Calculated properties

| Formula | Symmetry | Theory | Result |
|---|---|---|---|
| Sr10Mg5W2Mo3O30 | C2/m, no. 12 | DFT-r2SCAN | hole mass (along b) 1.4 m_e; hole mass (along a) 3.3 m_e; hole mass (normal to the ab plane) 4.2 m_e |
| FrAtBr2 | R-3m | r²SCAN+rVV10 | hole mass (in the ab plane) 2.0 m_e; hole mass (along c) 0.84 m_e |
| Tl4NpS4 | C2/m | r²SCAN+rVV10 | hole mass (at 10° from a) 0.50 m_e; hole mass (along b) 0.71 m_e; hole mass (at 10° from the normal to the ab plane) 3.9 m_e |
| C19H16N2 | P-1, no. 2 | r²SCAN+rVV10 | hole mass (at 2° from a) 3.3 m_e; hole mass (at 3° from c) 37 m_e |
| K2AgAl3F12 | R-3m, no. 166 | DFT-r2SCAN | hole mass (in the ab plane) 38 m_e |
| GaCrSbO6 | P42nm, no. 102 | r²SCAN+U | hole mass (in the ab plane) 6.7 m_e; hole mass (along c) 10 m_e |
| LiPuSbS4 | Imma, no. 74 | r²SCAN+rVV10 | hole mass (along c) 0.40 m_e; hole mass (along b) 0.70 m_e; hole mass (along a) 1.7 m_e |
| Cs2Ca(CO3)2 | R-3m | DFT-r2SCAN | hole mass (in the ab plane) 2.4 m_e |
| C14H10F6N2 | P-1, no. 2 | r²SCAN+rVV10 | hole mass (at 10° from b) 12 m_e; hole mass (at 25° from the normal to the bc plane) 37 m_e; hole mass (at 13° from the normal to the ab plane) 47 m_e |
| Na2NiTeO6 | P-31c, no. 163 | r²SCAN+U | hole mass (in the ab plane) 8.7 m_e; hole mass (along c) 11 m_e |
| Zn2NBr | Pna21 | DFT-r2SCAN | hole mass (along a) 0.72 m_e; hole mass (along b) 1.4 m_e; hole mass (along c) 30 m_e |
| clinopyroxene ZnSiO3 | - | DFT-r2SCAN | hole mass (at 8° from c) 3.1 m_e; hole mass (along b) 3.7 m_e; hole mass (at 8° from the normal to the bc plane) 7.4 m_e |
| MgMnHfSe4 | Imma | DFT-r2SCAN | hole mass (along a) 0.58 m_e; hole mass (along b) 0.98 m_e; hole mass (along c) 3.1 m_e |
| NaTl2Ni2F7 | I4/mmm, no. 139 | r²SCAN+U | hole mass (in the ab plane) 1.4 m_e |
| Ga3HfCl7 | Cm, no. 8 | r²SCAN+rVV10 | hole mass (along c) 0.57 m_e; hole mass (along b) 1.4 m_e; hole mass (normal to the bc plane) 9.7 m_e |
| RbNaZn2Sb2 | P-3m1, no. 164 | r²SCAN+rVV10 | hole mass (in the ab plane) 0.24 m_e; hole mass (along c) 4.4 m_e |
| C11H15ClN4 | P21 | r²SCAN+rVV10 | hole mass (along b) 11 m_e; hole mass (along a) 13 m_e |
| Ca2SnSe3 | Immm, no. 71 | r²SCAN+rVV10 | hole mass (along b) 0.11 m_e; hole mass (along c) 1.3 m_e; hole mass (along a) 4.4 m_e |
| C6H16N6O10Zn | C2/c, no. 15 | r²SCAN+rVV10 | hole mass (at 3° from c) 23 m_e; hole mass (along b) 40 m_e |
| KIrAsO6 | P312 | DFT-r2SCAN | hole mass (in the ab plane) 5.3 m_e |
| CaYV2O6 | Pc, no. 7 | r²SCAN+U | hole mass (along b) 2.9 m_e; hole mass (along a) 7.3 m_e |
| LiTlReBr6 | P-31c, no. 163 | r²SCAN+rVV10 | hole mass (in the ab plane) 3.1 m_e; hole mass (along c) 2.6 m_e |
| Y3NbO7 | C2221, no. 20 | DFT-r2SCAN | hole mass (along a) 1.2 m_e; hole mass (along b) 3.0 m_e; hole mass (along c) 3.3 m_e |
| La2O2(CN2) | P63/mmc, no. 194 | DFT-r2SCAN | hole mass (in the ab plane) 23 m_e; hole mass (along c) 0.81 m_e |
| Cs2Rb2RuO4 | C2/m, no. 12 | DFT-r2SCAN | hole mass (along a) 11 m_e; hole mass (along b) 22 m_e |
| InSb2Se4Br | C2/m | r²SCAN+rVV10 | hole mass (along b) 0.55 m_e; hole mass (at 14° from the normal to the bc plane) 0.68 m_e; hole mass (at 14° from c) 2.0 m_e |
| ZnAl2Te4 | P-42m, no. 111 | r²SCAN+rVV10 | hole mass (in the ab plane) 0.53 m_e; hole mass (along c) 0.87 m_e |
| inverse weberite ZnFeF5·2H2O | - | r²SCAN+U | hole mass (along c) 1.9 m_e; hole mass (along b) 3.3 m_e; hole mass (along a) 9.6 m_e |
| Rb2GeCl2F4 | C2/m, no. 12 | DFT-r2SCAN | hole mass (along b) 3.7 m_e; hole mass (along a) 7.0 m_e |
| BaTmAgSe3 | Cmcm, no. 63 | r²SCAN+rVV10 | hole mass (along a) 0.34 m_e; hole mass (along c) 0.94 m_e; hole mass (along b) 1.2 m_e |
| K3Nd2SmSe6 | C2/m, no. 12 | r²SCAN+rVV10 | hole mass (along b) 0.54 m_e; hole mass (along a) 0.54 m_e; hole mass (normal to the ab plane) 2.7 m_e |
| LiCu2BP2O8(OH)2 | C2/c, no. 15 | DFT-r2SCAN | hole mass (at 5° from [10−1]) 3.7 m_e; hole mass (at 27° from the normal to the ab plane) 7.0 m_e; hole mass (along b) 8.2 m_e |